compound  symmetry  system  functional  remark  result
the gas-phase dissociation HfF(NMe2)3 → HfF(NMe2)2 + NMe2  -  -  ωB97M-V//ωB97X-D3(BJ)  not checked against measurements  0 K bond dissociation energy 4.12 eV
Si  -  substitutional Zr, minimum-energy configuration at every charge state  DD-r2SCAN  -  relaxation volume ΔV$_{rel}$ of the 0 charge state 6.8 Å^3; biaxial strain coefficient of the formation energy, (001) plane, tensile strain positive, charge state q = 0 -53 meV/%; strain sensitivity of the defect formation energy under [110] uniaxial tensile stress, signed minimum over orientations (q = 0) -86 meV/%; dE_f/dε for uniaxial stress ∥ [110] (ε > 0 in tension, q = 0, max. over orientations) 37 meV/%
bare α-quartz SiO2(0001), closed by siloxane bridges  -  reaction SiMe3(NMe2) → SiMe3* + NMe2* (dissociative adsorption), surface supercell of 1.44 nm²  RPBE//r2SCAN+rVV10  not checked against measurements  adsorption energy before reaction, E(adsorbed) − E(separated) 0.37 eV
SiI$_4$ precursor or reactant on a fluorinated monoclinic HfO$_2$($\bar{1}$11) surface with 18.3 fluorine atoms per nm²  -  intact molecule, surface coverage 0.76 nm^-2  r2SCAN+rVV10  the surface is metastable, as it has a lower form  sum of the net atomic Bader charges over the adsorbate 0.09 e; vacuum level shift ΔE$_{vac}$ due to adsorption -0.21 eV
first intermediate in the aqueous cleavage of the Si-Si bond of SiH-Si across the dimer of a nine-atom cage cut from Si(100) and capped with H (a cluster model of silicon) by F⁻  -  3 further explicit waters, etchant at 1 mol/L, associative path; at this point: adduct  ωB97M-V/SMD//B3LYP-D4  -  Wiberg index of the scissile Si–Si bond to the leaving group 0.94; intrinsic atomic orbital (IAO) charge on the Si center 0.39 e; IAO partial charge of the leaving silicon atom 0.02 e; new-bond Si–F Wiberg index 0.26
(0001) LaF$_3$  -  ligand transfer F* + Si(CH3)4 → CH3* + SiF(CH3)3, which hands CH3 to a top La atom (originally bonded to 9 F), cell area 1.33 nm²  r2SCAN+rVV10  -  ZPE correction to the activation energy from the adsorbed state -0.03 eV; zero-point energy correction to the transition-state energy, relative to the separated reactants 0.02 eV; ZPE correction to the adsorption energy before reaction 0.05 eV
intermediate of the gas-phase ligand exchange TiCpCl3 + BH3 → TiHCpCl2 + BH2Cl  -  S = 0, new bonds formed and old bonds not yet broken  ωB97M-V//ωB97X-D3(BJ)  not checked against measurements  relative enthalpy at 298 K (vs. separated reactants) -51.1 kJ mol⁻¹
single Ir adatom at an Mn-substituted A-type step of Ir(111), with every second edge atom replaced by Mn  -  -  RPBE  the adatom is metastable, as it's lower once it enters or rearranges the surface; the added element's arrangement is assumed  relative energy of the lower-edge step site (terrace = 0) -1.244 eV
bare rutile SnO2(110)  -  etch step CHF3(g) → CF2 (near the surface, with no covalent bond to it) + F (on 1 Sn) + H (on 1 O) (CHF3 breaking its C-F bond), 1.29 nm² cell  transition-state theory on HSE06-D3(BJ)//r2SCAN+rVV10  not checked against measurements; sensitive to the slab's thickness  log10 of the forward rate per vacant site (s⁻¹) from the gas at a reactant partial pressure of 1 Torr and 25 °C 0.7; log10 of the forward rate per vacant site (s⁻¹) from the gas at a reactant partial pressure of 1 Torr and 250 °C 1.2; log10 of the forward rate per vacant site (s⁻¹) from the gas at a reactant partial pressure of 1 Torr and 600 °C 1.7; log10 of the forward rate constant (s⁻¹) at 25 °C, starting from the adsorbed reactant 2.5; log10 of the forward rate constant (s⁻¹) at 250 °C, starting from the adsorbed reactant 7.0; log10 of the forward rate constant (s⁻¹) at 600 °C, starting from the adsorbed reactant 9.4
trigonal Nb$_2$N  P$\bar{3}$1m  interstitial H diffusion  r2SCAN+rVV10 on rescaled r2SCAN geometries  not checked against measurements; reaching this path from the most stable site may cost more  classical energy barrier to three-dimensional migration (no ZPE) 0.97 eV; 3D diffusion barrier with r2SCAN zero-point correction 1.04 eV
[Cu(C$_6$H$_5$O$_7$)(OH)(H$_2$O)]2- (solvent: water)  -  distorted square pyramidal, doublet, ligand bound by 1 alcohol OH and 2 carboxyl O, protonated at coordinated alcohol O; ligand, in any protonation state: citrate  ωB97M-V/SMD//B3LYP-D4 with no outer waters  -  Cu partial atomic charge (IAO) 1.40 e; intrinsic atomic orbital charge on the citrate ligand -2.69 e; hydroxide ligand IAO charge -0.79 e; q$_{IAO}$(H2O ligand) 0.08 e; max q$_{IAO}$(H) 0.433 e; net spin population (α − β) on Cu 0.74
alpha-Al$_2$O$_3$  R$\bar{3}$c  O–H defect pair (O$_{\mathrm{i}}$–H$_{\mathrm{i}}$), charge +1, C1 symmetry, local vibrational mode: the 3rd highest of 4, a bend or wag of H across its bond to O  PBEsol at r2SCAN's lattice  -  ω$_{harm}$ (80-site cell, 1 k-point) 1196 1/cm